First-principles data

[r²SCAN ΔSCF on HSE06 geometries] Si3N4/Al0.25Ga0.75N (polar faces), Al atom (bonded to 3 N at 1.89 to 1.95 Å; 1.8 Å from the defect's centre; 5.8 Å into the Al0.25Ga0.75N from the interface at the metal face (0001) of Al0.25Ga0.75N) at an N vacancy (charge 0; spin moment 1 μB; 5.8 Å into the Al0.25Ga0.75N from the interface at the N face (000-1) of Al0.25Ga0.75N) in a stack (remark: atoms' shifts narrowly missed their lab check; one small model of the interface; the mean of any spin-split line; the frozen core made Al's shifts 12% off in test molecules): core-level Al 2p binding-energy shift (relative to the same atom without the defect) = -0.06 eV
[PBEsol ΔSCF on HSE06 geometries] amorphous Al2O3 with an amorphous ZrO2 overlayer, Al atom (bonded to 3 O at 1.86 to 1.90 Å and 1 Zr at 3.03 Å; 1.7 Å from the defect's centre; 1.7 Å into the amorphous Al2O3 from the interface) at an O vacancy (charge -1; spin moment 1 μB; 0.1 Å into the amorphous Al2O3 from the interface) in a stack (remark: atoms' shifts narrowly missed their lab check; one small model of the interface; the mean of any spin-split line; the frozen core made Al's shifts 12% off in test molecules): core-level Al 2p binding-energy shift (relative to the same atom without the defect) = -1.38 eV
[HSE06 ΔSCF] GaN(0001) with an overlayer of Al2O3, Al atom (bonded to 4 O at 1.76 to 1.80 Å; 2.5 Å from the defect's centre; 1.6 Å into the amorphous Al2O3 from the interface at the N face (000-1) of GaN) at an N vacancy (charge +1; 0.9 Å into the GaN from the interface at the N face (000-1) of GaN) in a stack (remark: atoms' shifts narrowly missed their lab check; one small model of the interface; the glass has partly ordered; the frozen core made Al's shifts 12% off in test molecules): core-level Al 2p binding-energy shift (relative to the same atom without the defect) = 0.74 eV
[PBEsol ΔSCF on r²SCAN geometries] alpha-quartz SiO2 (space group P3221), Al on Si's site next to S on O's site, charge +3, atom: Al with 4 O at 1.65 to 1.89 Å, part of the defect (remark: such values missed their lab check, which had only other elements): core-level Al 2p binding-energy shift (relative to Al on Si's site at charge -1) = 6.27 eV
[PBEsol ΔSCF on r²SCAN geometries] Ti3AlC(001)/m-HfO2(001)/Ti3AlC(001) stack, Al atom (bonded to 1 O at 1.86 Å and 6 Ti at 2.73 to 3.18 Å; 2.8 Å from the defect's centre; in the electrode's outer plane) at Si on Ti's site (in the electrode's outer plane) in a stack (remark: atoms' shifts narrowly missed their lab check; one small model of the interface; atoms move off their sites; the stack's own moments are left out; the frozen core made Al's shifts 12% off in test molecules): core-level Al 2p binding-energy shift (relative to the mean line inside the electrode without the defect) = 0.92 eV, initial-state part of the Al 2p shift (relative to the mean line inside the electrode without the defect) = 0.88 eV, final-state (screening) part of the Al 2p shift (relative to the mean line inside the electrode without the defect) = 0.04 eV
[r²SCAN ΔSCF] magnesium monoxide, N-on-O substitution paired with an Al-on-Mg substitution, charge 0, atom: Al with 1 N at 1.90 Å and 5 O at 2.02 to 2.06 Å, part of the defect (remark: such values missed their lab check, which had only other elements): core-level Al 2p binding-energy shift (relative to Al on Mg's site at charge +1) = -0.98 eV, initial-state part of the Al 2p shift (relative to Al on Mg's site at charge +1) = -0.86 eV, final-state (screening) part of the Al 2p shift (relative to Al on Mg's site at charge +1) = -0.12 eV
[HSE06 ΔSCF] amorphous InGa3Zn2O8 with an amorphous Al2O3 overlayer, Al atom (bonded to 4 O at 1.73 to 1.86 Å; 1.9 Å from the defect's centre; 0.2 Å into the amorphous InGa3Zn2O8 from the interface) at N on O's site with added H (charge +4; spin moment 2 μB; 0.4 Å into the amorphous InGa3Zn2O8 from the interface) in a stack (remark: atoms' shifts narrowly missed their lab check; one small model of the interface; the mean of any spin-split line; includes a wider rearrangement of the stack; an unsure alignment; the frozen core made Al's shifts 12% off in test molecules; includes this model's interface dipole): core-level Al 2p binding-energy shift (relative to the mean line inside the amorphous Al2O3 without the defect) = 0.27 eV
[r²SCAN ΔSCF on HSE06 geometries] pseudomorphic Al0.25Ga0.75N/GaN(0001), Al atom (bonded to 3 N at 1.81 to 1.82 Å; 2.4 Å from the defect's centre; 0.8 Å into the Al0.25Ga0.75N from the interface at the N face (000-1) of GaN) at an N vacancy (charge +3; 1.6 Å into the Al0.25Ga0.75N from the interface at the N face (000-1) of GaN) in a stack (remark: atoms' shifts narrowly missed their lab check; one small model of the interface; the alloy is an ordered stand-in; the frozen core made Al's shifts 12% off in test molecules): core-level Al 2p binding-energy shift (relative to the same atom without the defect) = 1.66 eV
[PBEsol ΔSCF on r²SCAN geometries] cubic yttrium sesquioxide, Zr-on-Y substitution paired with an Al-on-Y substitution, charge +1, on the Y site with 6 O at 2.28 Å and the Y site with 6 O at 2.25 to 2.33 Å, atom: Al with 4 O at 1.81 to 1.91 Å, part of the defect (remark: such values missed their lab check, which had only other elements): core-level Al 2p binding-energy shift (relative to Al on Y's site at charge 0) = 0.39 eV
[r²SCAN ΔSCF] aluminium nitride, Zn-on-Al substitution paired with a C-on-N substitution, charge 0, atom: Al with 3 N at 1.87 to 1.92 Å and 1 C at 1.94 Å, 1.9 Å from the defect (remark: such values missed their lab check, which had only other elements; the ground state's spin is unsure): core-level Al 2p binding-energy shift (relative to the perfect crystal) = -0.43 eV, initial-state part of the Al 2p shift (relative to the perfect crystal) = -0.27 eV, final-state (screening) part of the Al 2p shift (relative to the perfect crystal) = -0.16 eV
[PBEsol ΔSCF on r²SCAN geometries] alpha-aluminum(III) oxide (space group R-3c, #167), F-on-O substitution paired with a Ca-on-Al substitution, charge -2, atom: Al with 1 F at 1.79 Å and 5 O at 1.89 to 2.02 Å, 1.8 Å from the defect (remark: such values missed their lab check, which had only other elements): core-level Al 2p binding-energy shift (relative to the perfect crystal) = -1.08 eV
[HSE06 ΔSCF] amorphous HfO2 on amorphous Al2O3, Al atom (bonded to 1 H at 1.64 Å and 3 O at 1.74 to 1.78 Å; bonded to the added H; 0.2 Å into the amorphous Al2O3 from the interface) at an O vacancy with added H (charge -1; 0.3 Å into the amorphous HfO2 from the interface) in a stack (remark: atoms' shifts narrowly missed their lab check; one small model of the interface; includes a wider rearrangement of the stack; the frozen core made Al's shifts 12% off in test molecules): core-level Al 2p binding-energy shift (relative to the mean line inside the amorphous Al2O3 without the defect) = -0.38 eV
[PBEsol ΔSCF on HSE06 geometries] heterostructure of Al2O3 on 4H-SiC with (0001) substrate orientation, Al atom (bonded to 3 O at 1.77 to 2.17 Å and 1 C at 1.91 Å; 2.1 Å from the defect's centre; 0.9 Å into the amorphous Al2O3 from the interface at the C face (000-1) of 4H-SiC) at an O vacancy (charge +2; 1.8 Å into the amorphous Al2O3 from the interface at the C face (000-1) of 4H-SiC) in a stack (remark: atoms' shifts narrowly missed their lab check; one small model of the interface; includes a wider rearrangement of the stack; atoms move off their sites; the frozen core made Al's shifts 12% off in test molecules): core-level Al 2p binding-energy shift (relative to the mean line inside the amorphous Al2O3 without the defect) = 0.50 eV, initial-state part of the Al 2p shift (relative to the mean line inside the amorphous Al2O3 without the defect) = 1.24 eV, final-state (screening) part of the Al 2p shift (relative to the mean line inside the amorphous Al2O3 without the defect) = -0.74 eV
[HSE06 ΔSCF on r²SCAN geometries] aluminium arsenide, Te-on-As substitution paired with a Be-on-Al substitution, charge 0, atom: Al with 3 As at 2.44 Å and 1 Te at 2.67 Å, 2.7 Å from the defect (remark: such values missed their lab check, which had only other elements; one k-point can split like atoms by about 0.3 eV): core-level Al 2p binding-energy shift (relative to the perfect crystal) = 0.25 eV
[PBEsol ΔSCF on HSE06 geometries] amorphous InGaZnO4 with an amorphous Al2O3 overlayer, Al atom (bonded to 4 O at 1.67 to 1.89 Å; 2.7 Å from the defect's centre; 4.1 Å into the amorphous Al2O3 from the interface) at an O vacancy with added N (charge +5; 1.8 Å into the amorphous Al2O3 from the interface) in a stack (remark: atoms' shifts narrowly missed their lab check; one small model of the interface; includes a wider rearrangement of the stack; an unsure alignment; atoms move off their sites; the frozen core made Al's shifts 12% off in test molecules): core-level Al 2p binding-energy shift (relative to the same atom without the defect) = 1.54 eV, initial-state part of the Al 2p shift (relative to the same atom without the defect) = 1.56 eV, final-state (screening) part of the Al 2p shift (relative to the same atom without the defect) = -0.02 eV
[r²SCAN ΔSCF on HSE06 geometries] Al0.25Ga0.75N(0001) with an overlayer of Al2O3, Al atom (bonded to 4 O at 1.75 to 1.84 Å; 2.2 Å from the defect's centre; 4.1 Å into the amorphous Al2O3 from the interface at the Ga face (0001) of Al0.25Ga0.75N) at an O vacancy (charge +2; 3.6 Å into the amorphous Al2O3 from the interface at the Ga face (0001) of Al0.25Ga0.75N) in a stack (remark: atoms' shifts narrowly missed their lab check; one small model of the interface; the glass has partly ordered; includes a wider rearrangement of the stack; the frozen core made Al's shifts 12% off in test molecules): core-level Al 2p binding-energy shift (relative to the same atom without the defect) = 1.29 eV